Calculated properties

## PtSi (space group No. 62), C at a vacancy of Pt near Pt on Si's site
PBEsol results
remark: the crystal distorts easily, so it may depend on the cell; may depend on the cell's size
C offset from the closest perfect-lattice Pt site: 1.17 Å